When the reaction 5 MoCl4(g) + 29/3 SiH3CH3(g) → Mo5Si3(s) + 20/3 SiCl3CH3(g) + 13 H2(g) + 3 CH4(g) is calculated with RPBE//rev-vdW-DF2 (remark: this method missed its lab check, putting depositions too far uphill), the reaction energy (electronic) is -15.83 eV, the reaction free energy at 200 °C with each gas at 1 bar is -18.57 eV, the reaction free energy at 300 °C with each gas at 1 bar is -19.09 eV and the reaction free energy at 400 °C with each gas at 1 bar is -19.65 eV.
When N in an interstitial site at the coherent twin boundary with (112) twin plane in Nb in Im-3m (after shear displacement parallel to the boundary plane, starting from the ideal structure) is calculated with DFT (r2SCAN) (remark: not checked against measurements; may be too low, as whole planes slid; may not be converged with the cell's size), the segregation energy at the lowest-energy site in the fault (negative = bound) is 0.098 eV.
We ran B3LYP-D4/C-PCM on the aqueous cleavage of the Si-Si bond of SiHF2-SiH3 (a cluster model of silicon) by acid hydrolysis with H3O⁺ (3 further explicit waters, etchant at 1 mol/L, associative path) (remark: this method missed its lab check; probably too high, as the hydronium must stay beside the bond) and found that its free energy rise between the two structures that determine the ωB97M-V barrier (25 °C) is 165.7 kJ mol⁻¹.
We ran hybrid DFT (HSE06) on near-interface V_Ge in a SiO2/Si0.5Ge0.5(001) stack (Si0.5Ge0.5 strained to the Si lattice) (6.2 Å from interface 2 on the Si0.5Ge0.5 side, at a site with 2 Ge and 2 Si nearest neighbours) (remark: one site in one model; not converged with the cell's size; this method missed its lab check; includes rebonding) and found that its vertical charge transition level above the Si0.5Ge0.5 VBM (charge -1 → -2) is 0.77 eV, its reorganization energy in the final charge state, q = -1 → -2 is 0.34 eV, its vertical charge transition level above the Si0.5Ge0.5 VBM (charge -2 → -1) is 0.16 eV, its reorganization energy in the final charge state, q = -2 → -1 is 0.27 eV and its ΔQ (-1/-2) is 9.4 amu^½ Å.